DFT results

Compound & Symmetry & System & Theory & Result \\
\hline
Sb$_{14}$Te$_{13}$S$_8$ & R$\bar{3}$ & - & r2SCAN+rVV10, harmonic & lowest optical phonon at Γ (negative if imaginary) by r2SCAN 16 cm⁻¹; highest phonon at Γ without the LO shift by r2SCAN 241 cm⁻¹; top of the phonon spectrum by r2SCAN 241 cm⁻¹ \\
Ga8BiAs7 & F-43m & - & r2SCAN & magnetic moment 0.00 μB per atom \\
TcZr$_3$ & Immm & - & r2SCAN & elongation of the equilibrium shape 1.03; flatness of the equilibrium shape 1.09; share of the equilibrium shape on its main form of face 21 %; mean surface energy of the equilibrium shape 1.882 J/m²; formation energy of a 5 nm particle 0.064 eV per atom; sphericity of the equilibrium shape 0.97 \\
Zn5Al7 & P-3m1 & (01-14) surface & r2SCAN & work function 4.18 eV \\
ZnGaAsS & R3m & - & r2SCAN & energy of the cheapest swap of two unlike atoms 0.83 eV \\
GaAgTeSe & I2$_1$2$_1$2$_1$ & hydrogen interstitial defect (H$_{i}$) & the study of a defect (r2SCAN+rVV10, against HSE06's band edges) & defect's formation energy in mid-gap, under the growth that favours it 1.54 eV \\
Ga$_2$Ca$_2$GeO$_7$ & P2$_1$ & neutral oxygen vacancy (V$_{O}$) & r2SCAN+rVV10 & change of the net moment by a vacancy 0.00 μB \\
BeCd$_4$Te$_5$ & I$\bar{4}$ & carriers: electrons & a model fitted to full electron-phonon transport (PBEsol, on bands fitted to HSE06's, with spin-orbit coupling) & best power factor with electrons, as a mean over directions, by a model fitted to full matrix elements 8.5 μW/(cm K²) \\